tetragonal ZnRh5W4 (1 0 1) (P4/mmm, no. 123) (5.4 Å thick) was studied in AM05, where its calculated band gap Eg equals 0.00 eV.
The (001) surface of VNbO4 (P2/c) (5.0 Å film) was studied in PBEsol+DMFT, where its maximum long-time d-shell magnetic moment in the paramagnetic phase equals 1.925 μB and its max. d-shell μ_inst equals 2.143 μB.
NbFeNi2 (I4/mmm) was studied in PET-OMat-S (machine-learned potential), where its minimum optical phonon frequency ω_min at the Γ point (imaginary modes negative) equals 183.8 cm^-1.
V_C (q = 0) (site 1 of 5) in monoclinic Ta4Zr2C5Si (Pm, no. 6) (24-atom cell, chemical potentials of the pure elements) was studied in r2SCAN+SOC (remark: doubtful: it includes the strain energy of another functional's geometry), where its formation enthalpy equals 0.68 eV.
In_Ni in β-AlNi (substitution level 1/16) was studied in r2SCAN meta-GGA (remark: doubtful), where its substitution energy E_sub equals 3.11 eV.
Rh4MnNiSe12 (P-1) was studied in HLE17 (remark: doubtful), where its electronic density of states near the Fermi level (within about 0.4 eV) equals 0.416 states/eV per atom, its spin polarization P close to the Fermi level equals -10.69 % and its maximum local spin moment equals 3.323 μB.
monoclinic NiCoZr2 (P21/m, no. 11) was studied in DFT-LDA, where its electronic density of states near the Fermi level (within about 0.2 eV) equals 0.845 states/eV per atom.
Within HSE06 hybrid DFT, the (110) surface of MgLa2N2 (I4/mmm) (10.6 Å film) is found to have an electronic density of states near the Fermi level (within about 0.2 eV) of 0.263 states/eV per atom.
hexagonal Sc2AsTe (11-20) (P63/mmc, no. 194) (5.9 Å thick) was studied in HSE06 hybrid DFT, where its calculated band gap Eg equals 0.00 eV.
tetragonal AuPd2Hf (P4/mmm, no. 123) was studied in r2SCAN meta-GGA, where its electronic density of states near the Fermi level (within about 0.2 eV) equals 0.307 states/eV per atom and its Fermi velocity averaged over the Fermi surface equals 6.630 10⁵ m/s.
Within r2SCAN-L, Pt_Cu in tetragonal CuZrGe (P4/nmm, no. 129) (substitution level 1/8) is found to have an electronic density of states near the Fermi level (within about 0.4 eV) of 0.400 states/eV per atom.
An ultrathin sheet of monoclinic Mo2NbSe4Te2 (Cm, no. 8) (layer count 2) was studied in r2SCAN+D3(BJ), where its electronic density of states near the Fermi level (within about 0.2 eV) equals 0.566 states/eV per atom.